{"formula": "alpha-quartz silica(0001)", "case": "7.4 Å film", "xc": "LAK", "valence band maximum below the vacuum level [eV]": 8.82, "lab value": "SiO2 (amorphous): ionisation energy = 9.4 eV"}
{"formula": "TaNbCo6", "sg": "Fm-3m, cubic", "case": "Mo_Ta, 1 in 4", "xc": "WC", "DOS within ~0.4 eV of E_F [states/eV per atom]": 1.031}
{"formula": "D023 ZrAl3", "sg": "I4/mmm", "case": "Hg substituting for Al (site 3 of 3), 16.7% Hg", "xc": "PBEsol", "DOS within ~0.4 eV of E_F [states/eV per atom]": 0.336}
{"formula": "hafnium trisulfide", "sg": "P2_1/m, monoclinic", "case": "2D form, 2 layers", "xc": "PBE+D3(BJ)", "energy of cleavage [J/m²]": 0.41}
{"formula": "AlBN2(11-20)", "sg": "P3m1, trigonal", "case": "10.0 Å film", "xc": "r2SCAN", "remark": "doubtful: it includes the strain energy of another functional's geometry", "E_surf [J/m²]": 1.06}
{"formula": "ZnCdO2", "case": "(110) film, about 9 Å thick ({100} on the underlying cubic axes), with Ca for the outermost Cd", "xc": "PBE", "avg. NN distance r_NN [Å]": 2.185, "thickness between the outermost atoms [Å]": 7.046, "nearest-neighbour distance from a substitution site to the rest of the slab [Å]": 2.302}
{"formula": "Cd3SSeTe", "sg": "Imm2, orthorhombic", "case": "neutral V_Cd (next to 2 S and 2 Se), 30-atom cell, from the pure elements", "xc": "PBE", "formation energy E_f [eV]": 3.22}
{"formula": "rock-salt hafnium nitride(001)", "sg": "Fm-3m, cubic", "case": "13.5 Å film", "xc": "BLYP", "DOS within ~0.2 eV of E_F [states/eV per atom]": 0.275}
{"formula": "Zn2SeTe", "sg": "P3m1", "case": "(11-20) surface, 8.4 Å film", "xc": "r2SCAN", "valence band maximum below the vacuum level [eV]": 5.78}
{"formula": "Zr4Co4Bi3Sb", "sg": "P-43m, cubic", "xc": "PBEsol", "average volume per atom [Å³ per atom]": 19.0}
{"formula": "tantalum pentoxide(010)", "sg": "Pmmn, orthorhombic", "case": "6.6 Å film", "xc": "PET-OMat-S (machine-learned potential)", "E_surf [J/m²]": 0.66}
{"formula": "K4NaCl5", "sg": "R-3m, rhombohedral", "xc": "PET-OMAD-S (machine-learned potential)", "average volume per atom [Å³ per atom]": 28.6}